Relaxed structures from a DFT study of Ge on B's site at the As core of the 30° Shockley partial in BAs (F-43m)

They can include metastable forms and reference structures, such as a clean host or a free molecule. Learned potentials proposed many of the starting structures, and made any amorphous part.

The defect in the dipole's cell (As288B287Ge), relaxed in r2SCAN:
576
Lattice="18.0959 -16.6167 0.8433 17.1672 16.6167 -0.6945 0 0 13.5337" pbc="T T T"
As 10.567 7.965 -0.265
B 12.537 8.644 -0.168
B 24.264 8.65 -0.217
B 14.582 3.104 -0.057
As 14.531 5.178 -0.114
As 20.402 5.181 -0.094
B 16.486 5.865 -0.092
B 22.341 5.88 -0.14
As 16.466 7.937 -0.105
As 22.323 7.944 -0.15
B 18.42 8.622 -0.101
As 12.549 10.725 -0.146
As 18.423 10.692 -0.077
B 14.523 11.4 -0.085
B 20.374 11.374 -0.096
As 18.514 2.415 -0.021
B 20.448 3.112 -0.047
As 20.392 13.441 -0.037
As 14.568 13.475 -0.014
B 16.539 14.167 0.011
As 10.866 -0.382 0.13
As 16.673 -0.35 0.087
B 12.779 0.33 0.076
B 18.601 0.342 0.066
B 10.942 -2.457 0.234
B 22.658 -2.407 0.224
As 24.713 -5.853 0.382
B 9.049 -5.255 0.38
As 9.038 -3.208 0.356
As 26.688 -3.018 0.422
As 7.096 -5.918 0.492
B 26.685 -5.13 0.473
B 5.164 -2.504 0.636
B 28.706 -2.375 0.775
B 3.273 0.355 0.862
As 5.106 -0.436 0.999
As 34.756 -0.355 0.982
B 32.844 0.352 1.025
As 3.545 2.435 1.023
B 5.554 3.144 1.142
As 28.85 -0.296 1.158
As 5.595 5.215 1.187
B 29.115 3.183 1.297
As 29.142 5.232 1.324
B 7.593 5.862 1.329
B 25.256 5.917 1.44
As 25.243 7.967 1.445
B 9.572 8.665 1.393
As 9.651 2.371 1.507
As 27.182 2.522 1.487
As 11.571 5.175 1.498
As 23.325 5.197 1.538
As 13.52 7.947 1.541
As 21.438 2.423 1.644
B 11.61 3.094 1.568
B 23.363 3.13 1.581
As 17.473 5.176 1.609
B 13.534 5.868 1.559
B 19.42 5.865 1.598
As 19.398 7.934 1.586
B 15.484 8.63 1.583
B 21.345 8.622 1.556
As 15.493 10.706 1.609
As 21.344 10.685 1.577
B 17.455 11.391 1.626
As 7.977 -0.5 1.732
B 21.537 0.35 1.728
As 15.579 2.412 1.659
B 17.523 3.104 1.658
As 17.491 13.466 1.693
B 19.444 14.161 1.685
As 13.747 -0.357 1.792
As 19.606 -0.347 1.76
As 25.399 -0.295 1.751
B 9.834 0.308 1.787
B 15.68 0.34 1.764
As 15.789 -14.173 1.861
B 17.747 -13.474 1.853
As 17.8 -11.402 1.913
B 19.763 -10.712 1.933
B 15.87 -7.944 1.946
As 15.854 -5.875 1.93
B 17.802 -5.185 1.922
As 11.908 -3.133 1.933
As 17.756 -3.113 1.87
B 13.838 -2.43 1.875
B 19.701 -2.42 1.869
B 13.917 -10.698 1.959
As 13.923 -8.635 1.974
As 19.783 -8.636 1.954
B 21.747 -7.948 1.999
As 21.741 -5.87 1.976
B 11.947 -5.202 1.978
B 23.703 -5.172 2.038
As 23.67 -3.093 1.966
B 25.621 -2.358 2.023
As 25.701 -8.656 2.145
B 10.026 -7.968 2.066
As 10.012 -5.912 2.064
B 8.05 -2.51 2.057
As 27.68 -5.852 2.21
B 6.122 -5.255 2.218
B 27.166 0.57 2.174
As 6.135 -3.207 2.266
B 29.665 -5.192 2.377
As 29.704 -3.112 2.453
B 31.705 -2.441 2.528
As 2.333 -0.357 2.54
B 6.303 0.313 2.573
B 0.427 0.352 2.572
As 31.895 -0.355 2.701
B 30.02 0.348 2.781
As 6.542 2.387 2.818
As 30.08 2.45 2.93
B 28.171 5.926 3.032
B 8.575 3.029 3.105
B 26.211 3.288 3.137
As 8.58 5.138 3.066
As 26.21 5.292 3.129
As 10.556 7.952 3.12
B 10.557 5.854 3.155
B 22.347 5.875 3.243
As 22.325 7.938 3.234
B 12.529 8.638 3.218
B 24.271 8.628 3.169
As 12.542 10.723 3.241
As 12.621 2.4 3.303
As 24.329 2.459 3.277
B 14.575 3.101 3.327
B 20.454 3.108 3.334
As 14.528 5.176 3.27
As 20.406 5.178 3.288
B 16.484 5.864 3.291
As 16.466 7.938 3.278
B 18.421 8.625 3.282
As 18.427 10.698 3.306
B 14.517 11.399 3.303
B 20.38 11.387 3.287
As 20.411 13.461 3.346
B 18.618 0.342 3.443
B 24.364 0.369 3.39
As 18.518 2.414 3.36
As 14.559 13.475 3.377
B 16.529 14.167 3.402
As 18.696 -14.175 3.537
B 16.765 -2.423 3.547
As 10.791 -0.38 3.522
As 16.683 -0.35 3.461
As 22.481 -0.336 3.457
B 12.734 0.327 3.467
B 14.847 -13.465 3.578
B 20.677 -13.476 3.565
As 14.883 -11.396 3.631
As 20.734 -11.401 3.629
B 16.833 -10.707 3.613
As 16.847 -8.636 3.633
B 18.801 -7.947 3.64
As 18.789 -5.874 3.623
B 14.872 -5.188 3.619
B 20.743 -5.185 3.647
As 14.827 -3.118 3.57
As 20.699 -3.112 3.587
B 10.916 -2.45 3.623
B 22.645 -2.407 3.611
B 22.709 -10.708 3.703
As 11.006 -8.644 3.735
As 22.734 -8.63 3.712
B 12.948 -7.947 3.675
As 12.931 -5.884 3.66
B 24.71 -7.949 3.803
As 24.715 -5.853 3.765
B 9.033 -5.227 3.775
As 8.998 -3.159 3.759
As 26.702 -3.031 3.8
As 7.096 -5.933 3.88
B 26.69 -5.136 3.854
B 5.194 -2.473 4.003
B 27.226 0.565 3.999
B 28.733 -2.392 4.137
As 5.295 -0.384 4.194
B 3.375 0.342 4.22
As 34.724 -0.355 4.398
As 28.98 -0.319 4.42
B 32.808 0.352 4.442
As 3.551 2.429 4.404
B 5.551 3.115 4.489
B 29.135 3.191 4.644
As 5.597 5.193 4.556
As 27.213 2.514 4.717
As 29.149 5.235 4.691
B 7.584 5.855 4.711
As 25.244 7.96 4.849
B 9.567 8.662 4.779
As 9.621 2.348 4.889
B 11.594 3.079 4.949
As 11.56 5.162 4.881
As 23.323 5.196 4.931
B 13.528 5.861 4.942
B 25.255 5.914 4.853
As 13.517 7.941 4.923
B 21.344 8.62 4.938
As 25.525 -0.28 5.012
As 15.582 2.412 5.038
As 21.435 2.422 5.036
B 17.525 3.104 5.038
B 23.358 3.13 4.972
As 17.474 5.175 4.99
B 19.42 5.864 4.979
As 19.398 7.932 4.968
B 15.482 8.626 4.965
As 15.495 10.702 4.991
As 21.341 10.683 4.96
B 17.457 11.39 5.008
B 15.689 0.339 5.134
B 21.52 0.349 5.134
As 17.496 13.465 5.072
B 19.453 14.162 5.063
B 17.741 -13.472 5.244
As 13.76 -0.359 5.155
As 19.598 -0.348 5.158
B 9.784 0.292 5.219
As 15.781 -14.173 5.253
As 17.796 -11.4 5.299
B 13.921 -10.696 5.336
B 19.76 -10.709 5.319
As 19.782 -8.633 5.339
B 15.871 -7.944 5.327
As 15.856 -5.877 5.312
B 17.802 -5.186 5.304
As 11.911 -3.138 5.306
As 17.757 -3.114 5.252
As 23.683 -3.08 5.344
B 13.841 -2.433 5.253
B 19.699 -2.421 5.254
As 13.926 -8.635 5.353
B 10.029 -7.98 5.443
B 21.747 -7.942 5.386
As 10.019 -5.93 5.434
As 21.743 -5.863 5.361
B 11.95 -5.208 5.357
B 23.71 -5.165 5.42
B 25.646 -2.344 5.386
As 25.697 -8.661 5.529
B 8.044 -2.547 5.519
As 27.675 -5.853 5.597
B 6.117 -5.258 5.598
As 6.121 -3.207 5.649
B 29.656 -5.188 5.767
As 29.689 -3.103 5.848
B 31.683 -2.434 5.92
As 8.047 -0.554 5.947
As 2.381 -0.358 5.887
B 6.234 0.327 5.887
B 0.47 0.35 5.933
As 31.79 -0.341 6.117
B 29.845 0.383 6.204
As 6.527 2.39 6.186
As 30.029 2.465 6.321
As 8.576 5.135 6.449
B 28.181 5.9 6.41
B 8.569 3.027 6.486
B 26.272 3.115 6.51
As 26.246 5.197 6.506
B 10.554 5.85 6.537
As 10.555 7.948 6.502
B 24.263 8.634 6.549
B 22.341 5.875 6.627
As 22.321 7.937 6.616
B 12.529 8.634 6.599
As 12.544 10.718 6.62
B 24.514 0.38 6.739
As 12.632 2.398 6.68
As 18.516 2.414 6.743
As 24.35 2.44 6.653
B 14.582 3.103 6.707
B 20.449 3.11 6.718
As 14.53 5.176 6.652
As 20.402 5.178 6.671
B 16.486 5.865 6.674
As 16.466 7.937 6.661
B 18.421 8.624 6.665
As 18.425 10.696 6.69
B 14.519 11.396 6.682
B 20.377 11.382 6.67
As 20.402 13.455 6.729
As 16.683 -0.352 6.839
As 22.561 -0.337 6.818
B 12.797 0.327 6.838
B 18.607 0.341 6.825
As 14.564 13.472 6.752
B 16.534 14.166 6.777
As 18.705 -14.176 6.917
B 20.68 -13.478 6.944
As 14.832 -3.123 6.948
B 16.767 -2.425 6.928
As 10.888 -0.385 6.896
B 14.822 -13.47 6.966
As 14.873 -11.398 7.016
As 20.736 -11.404 7.01
B 16.827 -10.708 6.999
As 16.844 -8.636 7.018
B 18.8 -7.946 7.025
As 12.934 -5.894 7.039
As 18.79 -5.872 7.007
B 14.874 -5.193 7
B 20.745 -5.18 7.031
As 20.705 -3.106 6.969
B 10.938 -2.471 7.006
B 22.658 -2.407 6.991
B 22.713 -10.723 7.077
As 11.008 -8.665 7.113
As 22.735 -8.638 7.093
B 12.949 -7.958 7.055
As 24.712 -5.853 7.15
As 9.045 -3.273 7.135
B 24.709 -7.951 7.186
B 9.057 -5.301 7.155
B 26.683 -5.131 7.24
As 26.687 -3.018 7.19
As 7.096 -5.941 7.257
B 5.179 -2.475 7.375
B 28.705 -2.375 7.542
As 5.226 -0.371 7.517
B 3.332 0.347 7.606
As 34.748 -0.355 7.746
B 32.838 0.353 7.791
As 3.544 2.431 7.789
As 28.848 -0.296 7.927
B 5.551 3.108 7.871
As 5.597 5.188 7.938
B 29.115 3.184 8.064
As 29.142 5.232 8.089
B 7.584 5.852 8.094
B 25.256 5.91 8.207
As 25.245 7.956 8.211
B 9.568 8.66 8.159
As 9.651 2.355 8.265
As 27.181 2.521 8.255
B 11.614 3.086 8.329
B 23.363 3.127 8.348
As 11.568 5.167 8.262
As 23.325 5.193 8.305
B 13.533 5.865 8.324
As 13.518 7.944 8.306
B 15.483 8.628 8.349
B 21.344 8.617 8.321
As 21.342 10.677 8.34
As 15.588 2.413 8.421
As 21.438 2.421 8.411
B 17.528 3.105 8.422
As 17.475 5.176 8.374
B 19.421 5.864 8.363
As 19.398 7.931 8.352
As 15.492 10.704 8.374
B 17.454 11.391 8.391
B 19.443 14.159 8.445
As 13.8 -0.362 8.534
As 19.605 -0.348 8.525
As 25.397 -0.295 8.519
B 15.712 0.34 8.516
B 21.536 0.349 8.494
As 17.489 13.466 8.455
As 15.787 -14.172 8.628
B 17.746 -13.473 8.621
As 17.758 -3.113 8.635
B 13.857 -2.437 8.634
B 19.702 -2.42 8.635
B 9.914 0.306 8.58
As 17.798 -11.4 8.681
B 13.917 -10.699 8.726
B 19.761 -10.712 8.701
As 13.924 -8.636 8.74
As 19.781 -8.636 8.722
B 15.87 -7.945 8.712
As 15.855 -5.876 8.696
As 21.74 -5.869 8.744
B 11.96 -5.221 8.739
B 17.802 -5.185 8.688
As 11.933 -3.152 8.687
As 23.669 -3.092 8.733
B 10.039 -8.006 8.824
B 21.745 -7.947 8.766
As 10.037 -5.97 8.816
B 23.702 -5.172 8.805
B 8.078 -2.622 8.844
B 25.62 -2.357 8.79
As 8.095 -0.589 8.775
As 25.697 -8.663 8.911
B 27.165 0.57 8.943
As 27.678 -5.855 8.976
B 6.12 -5.269 8.972
As 6.128 -3.223 9.009
B 29.663 -5.194 9.144
As 29.703 -3.113 9.22
B 6.276 0.302 9.18
B 31.704 -2.441 9.295
As 2.349 -0.36 9.272
B 0.438 0.349 9.319
As 31.893 -0.355 9.468
B 30.019 0.349 9.549
As 6.554 2.37 9.558
As 30.079 2.452 9.699
As 8.583 5.133 9.829
B 28.173 5.92 9.802
B 8.589 3.02 9.867
B 26.21 3.287 9.906
As 26.21 5.291 9.898
B 10.56 5.852 9.919
As 10.556 7.951 9.885
B 24.269 8.622 9.935
As 24.328 2.459 10.045
As 14.535 5.179 10.034
B 22.346 5.873 10.01
As 16.467 7.938 10.044
As 22.324 7.934 10
B 12.53 8.637 9.984
B 18.421 8.623 10.048
As 12.543 10.723 10.007
B 20.375 11.376 10.05
As 12.646 2.404 10.062
As 18.52 2.415 10.127
B 14.59 3.108 10.09
B 20.455 3.108 10.101
As 20.406 5.177 10.055
B 16.488 5.866 10.056
As 18.424 10.693 10.071
B 14.518 11.399 10.069
As 20.4 13.442 10.102
As 14.56 13.475 10.143
As 16.69 -0.35 10.229
As 22.479 -0.336 10.225
B 12.844 0.333 10.203
B 18.621 0.343 10.211
B 24.362 0.368 10.158
B 16.532 14.166 10.166
As 18.699 -14.177 10.302
B 14.846 -13.465 10.346
B 20.681 -13.48 10.331
As 14.835 -3.12 10.336
B 16.77 -2.423 10.314
As 10.961 -0.38 10.254
As 14.882 -11.395 10.399
As 20.735 -11.405 10.394
B 16.832 -10.707 10.382
As 16.845 -8.635 10.402
B 12.95 -7.952 10.443
B 18.8 -7.946 10.408
As 12.937 -5.89 10.429
As 18.787 -5.874 10.391
B 14.876 -5.19 10.387
B 20.742 -5.184 10.415
As 20.697 -3.112 10.355
B 10.959 -2.474 10.376
B 22.644 -2.407 10.378
B 22.711 -10.72 10.455
As 11.01 -8.654 10.507
As 22.735 -8.637 10.474
As 24.714 -5.854 10.531
B 9.069 -5.325 10.519
As 9.068 -3.304 10.488
B 24.71 -7.95 10.567
As 7.1 -5.941 10.64
B 26.69 -5.137 10.62
As 26.702 -3.032 10.566
B 5.177 -2.507 10.726
As 5.231 -0.433 10.812
B 27.225 0.565 10.768
B 28.733 -2.392 10.904
B 3.352 0.335 10.962
As 34.735 -0.356 11.154
As 28.981 -0.319 11.188
B 32.816 0.351 11.204
As 3.559 2.421 11.171
B 5.567 3.107 11.244
As 5.602 5.196 11.312
B 29.134 3.192 11.414
As 27.213 2.514 11.486
As 29.148 5.237 11.464
B 7.594 5.859 11.474
B 9.571 8.665 11.544
As 8.269 -0.656 11.578
As 9.664 2.354 11.648
As 11.575 5.173 11.645
B 25.254 5.916 11.622
As 25.244 7.964 11.619
B 11.62 3.092 11.712
B 23.357 3.131 11.741
As 23.322 5.197 11.699
B 13.537 5.867 11.706
B 19.422 5.866 11.746
As 13.522 7.945 11.689
As 19.4 7.935 11.735
B 15.486 8.628 11.732
B 21.347 8.624 11.704
As 21.346 10.689 11.723
As 25.524 -0.28 11.779
As 15.586 2.414 11.808
As 21.434 2.423 11.804
B 17.528 3.106 11.807
As 17.475 5.177 11.758
As 15.496 10.703 11.757
B 17.458 11.389 11.774
As 17.497 13.463 11.838
B 19.456 14.153 11.826
As 13.78 -0.358 11.934
As 19.594 -0.348 11.93
B 9.983 0.297 11.917
B 15.701 0.341 11.909
B 21.517 0.349 11.904
As 15.782 -14.174 12.019
B 17.743 -13.475 12.009
As 17.755 -3.113 12.023
B 13.852 -2.433 12.021
B 19.698 -2.42 12.024
As 17.797 -11.401 12.066
B 13.921 -10.695 12.106
B 19.761 -10.711 12.085
As 13.925 -8.633 12.125
As 19.782 -8.635 12.105
B 15.871 -7.943 12.097
B 21.748 -7.946 12.149
As 15.855 -5.875 12.082
As 21.744 -5.866 12.127
B 11.955 -5.212 12.126
B 17.801 -5.184 12.074
As 11.926 -3.142 12.078
As 23.682 -3.081 12.111
B 10.033 -7.988 12.22
As 10.027 -5.943 12.213
B 23.71 -5.166 12.186
B 8.112 -2.596 12.179
B 25.646 -2.345 12.153
As 25.7 -8.658 12.292
As 27.676 -5.851 12.362
B 6.124 -5.237 12.361
As 6.139 -3.173 12.394
B 29.658 -5.187 12.533
As 29.691 -3.102 12.615
As 2.386 -0.369 12.649
B 31.686 -2.434 12.686
B 0.477 0.346 12.695
Ge 6.545 0.237 12.819
As 31.798 -0.342 12.882
B 29.85 0.382 12.97
As 6.609 2.586 13.001
As 30.03 2.464 13.088
As 8.614 5.177 13.214
B 28.179 5.907 13.185
B 8.643 3.089 13.261
B 26.271 3.118 13.278
As 26.245 5.201 13.275
B 10.579 5.877 13.304
As 24.35 2.441 13.42
B 24.514 0.381 13.506
As 12.632 2.403 13.452
As 22.561 -0.336 13.586
As 18.709 -14.179 13.682
B 14.824 -13.471 13.733
B 20.683 -13.481 13.709
As 14.826 -3.119 13.725
As 20.705 -3.107 13.736
B 16.763 -2.423 13.701
As 14.874 -11.399 13.783
As 20.739 -11.406 13.775
B 16.828 -10.709 13.765
B 22.716 -10.725 13.842
As 16.845 -8.636 13.785
B 12.946 -7.952 13.828
B 18.8 -7.946 13.791
As 12.93 -5.887 13.815
As 18.79 -5.872 13.774
B 14.87 -5.189 13.772
B 20.746 -5.182 13.797
As 11.004 -8.655 13.894
As 22.737 -8.639 13.857
B 24.711 -7.951 13.951
